* orthorhombic AgMnTiO4 in Pnma: r²SCAN magnetic moment per atom 0.6 μB per atom
* tetragonal CuSnO2 in P4mm: rev-vdW-DF2 density of states within about 0.2 eV of the Fermi energy 0.302 states/eV per atom, average electron speed at the Fermi level 4.319 10⁵ m/s
* hexagonal BaCuSb in P6_3/mmc, at a pressure of 1 GPa: MACE-MPA-0 (machine-learned potential) atomic volume 29 A^3/atom
* tetragonal Sr8Sb4OH2 in I4/mmm: PBEsol hole effective mass (harmonic mean over directions) 0.430 mₑ
* trigonal Mo4S4SeTe3 in P3m1, (0001) plane strained biaxially by -1%: rev-vdW-DF2 elastic strain energy 2.924 meV/atom, average in-plane stress (tensile positive) -2.173 GPa
* cubic NaBaNbBiO6 in F-43m: r²SCAN atomic volume 15 A^3/atom
* WSeTe, sheet, -1% biaxial strain in its plane: PBE0@PBE computed VBM–CBM gap 2.6 eV
* Sn2SSe, sheet: PW91 computed smallest valence-to-conduction band gap at the same k-point 1.035 eV
* orthorhombic CuInSn2O6 in Amm2: TPSS magnetic moment per atom 0.0 μB per atom
* trigonal InAlN2 in P3m1, (10-10) plane strained biaxially by +1%: PBEsol c lattice constant 5.503 angstrom, crystallographic density Dx 5.397 g/cc, nearest-neighbor distance averaged over all atoms 1.960 angstrom, smallest first-neighbour distance of nitrogen 1.877 angstrom, distance from N to its farthest first-shell neighbor 2.192 angstrom, strain component in the direction normal to (10-10) -0.769 %
* rhombohedral SnSi7C8 in R3m, (0001) plane strained biaxially by +1%: GFN1-xTB (tight binding) average electron effective mass 0.70 mₑ
* tetragonal PbSnBr4 in P4/nmm: rVV10 E_form -1.0 eV per atom
* cubic TaP in Fm-3m: r²SCAN density of states within about 0.2 eV of the Fermi energy 0.664 states/eV per atom, average electron speed at the Fermi level 7.670 10⁵ m/s, polycrystalline shear modulus in the Voigt-Reuss-Hill approximation 93.54 GPa, Hill-averaged Young's modulus 241.9 GPa, energy per atom referenced to the WC-type structure 543.6 meV/atom, Poisson's ratio (Voigt–Reuss–Hill average) 0.293
* tetragonal Ti2Fe4SnC in P4/mmm: LDA E_form 0.1 eV per atom
* trigonal HfZrS4 in P-3m1, at a pressure of 1 GPa: PBE+D3(BJ) (remark: without LO-TO splitting) maximum zone-center phonon frequency (no LO-TO splitting) 350 cm⁻¹
* orthorhombic TaWCr2P4 in Amm2: r²SCAN cell length a 3.164 angstrom, length of lattice vector b 6.260 angstrom, c lattice constant 11.07 angstrom, crystallographic density Dx 8.980 g/cc, nearest-neighbor distance averaged over all atoms 2.375 angstrom, smallest first-neighbour distance of chromium 2.339 angstrom
* trigonal MgCo3O4 in P3m1: PBEsol (remark: not the ground state) magnetic moment per atom 1.1 μB per atom
* PtMg2 in Fm-3m: revPBE atomic volume 21 A^3/atom
* MoSeTe in R3m, +1.2% biaxial strain in the (0001) plane: LDA elastic strain energy 3.672 meV/atom, average in-plane stress (tensile positive) 2.193 GPa
* orthorhombic Ti2Co2GeSi in Pmn2_1: PBE E_form -0.7 eV per atom
* tetragonal CeAsO in P4/nmm: MACE-MPA-0 (machine-learned potential) incompressibility 88 GPa
* rhombohedral NaBiZr2O6 in R3: r²SCAN ε(0) 34
* cubic CsKS in F-43m: r2SCAN+D4 lowest zone-center optical phonon frequency (negative if imaginary) 89.19 cm⁻¹
* monoclinic SiGe5N8 in Pm, uniaxial ε_[001] = +1.5%, ε⊥ = 0: mBJ average electron effective mass 0.33 mₑ